DFT results

CHCHCHCHCCHC adsorbed on Rh(111)
functional: r2SCAN+rVV10//rev-vdW-DF2
remark: the same calculation in rev-vdW-DF2 missed its lab check; the slab's lower magnetic state isn't used
formation energy (against CH4(g) and H2(g)): 6.95 eV

CHCHCHC* on Co(0001)
functional: rev-vdW-DF2
remark: this method missed its lab check
formation energy (against CH4(g) and H2(g)): 4.13 eV

atomic Ir adsorbed on Ir(111) precovered with 7.8 CO per nm², supercell area of 1.03 nm²
functional: RPBE//rev-vdW-DF2
remark: the same calculation in rev-vdW-DF2 missed its lab check on clean surfaces
formation energy (against Ir(s)): 2.12 eV
change in adsorption energy from the clean surface (positive if weaker): 0.40 eV

O_i in amorphous InGaZnO4 with a low mass density of 4.75 g/cm³, at a site where it rests at charge 0 as a peroxide ion, with O bonded to Ga at 1.90 Å, In at 2.28 Å, and O bonded to Zn at 2.15 Å, In at 2.25 Å, In at 2.26 Å, Fermi level at the conduction band minimum, against ½O2
functional: DD-PBE0
remark: a learned potential made the glass; not checked against measurements, and a related check on crystals missed; a single hole may be bound too weakly; one site in one model
formation energy (charge -1): -0.45 eV

N on O's site in amorphous In-Ga oxide (In:Ga = 2:1), at an O site originally bonded to Ga at 1.85 Å, In at 2.17 Å, In at 2.18 Å, Ga at 2.23 Å, Fermi level at the conduction band minimum, against ½N2 and ½O2
functional: HISS
remark: a learned potential made the glass; not checked against measurements, and a related check on crystals missed; a single hole may be bound too weakly; one site in one model
formation energy (charge 0): 4.75 eV

Al(CH3CH(CH2)CH3)F on the Al/Ir-terminated IrAl(110) surface
functional: rev-vdW-DF2
remark: this method missed its lab check
formation energy (against Al(s), CH4(g), HF(g) and H2(g)): -0.97 eV

SiH2CH3* on Ru(0001)
functional: r2SCAN+rVV10//rev-vdW-DF2
remark: the same calculation in rev-vdW-DF2 missed its lab check; a bond is so stretched that an adsorbate may be little more than its pieces
formation energy (against CH4(g), SiH4(g) and H2(g)): -2.90 eV

Mo(N(CH3)2)2(NH2) adsorbed on Mo/N-terminated β-Mo2N(001)
functional: r2SCAN+rVV10//rev-vdW-DF2
remark: the same calculation in rev-vdW-DF2 missed its lab check
formation energy (against Mo(s), CH4(g), NH3(g) and H2(g)): 1.53 eV

F-for-O substitution in amorphous In-Zn oxide with 5 In to every 1 Zn, O site originally coordinated by three In at 2.09, 2.10 and 2.16 Å, Fermi level at the CBM, relative to ½F2 and ½O2
functional: HSE06
remark: a learned potential made the glass; not checked against measurements; one site in one model; may include the glass's own relaxation
formation energy (charge +1): -1.36 eV

Al(C2H5)Cl adsorbed at the Al-terminated γ-TiAl(110) surface
functional: optB88-vdW//rev-vdW-DF2
remark: the same calculation in rev-vdW-DF2 missed its lab check
formation energy (against Al(s), CH4(g), HCl(g) and H2(g)): -1.21 eV

Ti(NH3)F on N/Ti-terminated TiN(100)
functional: optB88-vdW//rev-vdW-DF2
remark: the same calculation in rev-vdW-DF2 missed its lab check
formation energy (against Ti(s), HF(g), NH3(g) and H2(g)): -1.96 eV

Ti(CH3)Cp adsorbed on Si-terminated C49-TiSi2(021) (axes a < c < b)
functional: optB88-vdW//rev-vdW-DF2
remark: the same calculation in rev-vdW-DF2 missed its lab check
formation energy (against Ti(s), CH4(g) and H2(g)): 3.84 eV

N_O in amorphous In-Ga-Zn-O (In:Ga:Zn = 4:1:1), O site, original bond lengths 1.98 Å (Ga) and 2.11, 2.23, 2.43 Å (In), Fermi energy at the CBM, relative to ½N2 and ½O2
functional: HISS
remark: a learned potential made the glass; not checked against measurements, and a related check on crystals missed; one site in one model
formation energy (charge +1): 6.34 eV
formation energy (charge -1): 4.43 eV

H_i at the Si3N4/Al0.25Ga0.75N interface for both polarities of Al0.25Ga0.75N, 5.4 Å into the amorphous Si3N4 from interface 2, the N face, (000-1), of Al0.25Ga0.75N against Si3N4, bonded to 1 N at charge +1, bonded to 1 Si at charge -1, Fermi level at the VBM of Al0.25Ga0.75N, against H2 molecules
functional: HSE06
remark: one site in one model; includes a wider rearrangement of the stack; not converged with the cell's size; not checked against measurements
formation energy (charge 0): 1.25 eV

(CH3)3CN-precovered Mo(110) (2.9 (CH3)3CN per nm²) with adsorbed NH2NH, supercell area of 1.75 nm²
functional: optB88-vdW//rev-vdW-DF2
remark: the same calculation in rev-vdW-DF2 missed its lab check on clean surfaces
formation energy (against NH3(g) and H2(g)): -0.04 eV

H_i near the amorphous SiO2/amorphous InGaZnO4 interface, model 2, distance to interface 2 = 3.5 Å, in a-InGaZnO4, CN(O) = 1 at q = +1, CN(Ga) = 1 and CN(In) = 1 at q = -1, EF - E_VBM(a-InGaZnO4) = 0, μ referenced to H2 molecules
functional: HSE06
remark: one site in one model; a charge may be bound only by the small cell; not checked against measurements
formation energy (charge 0): 3.09 eV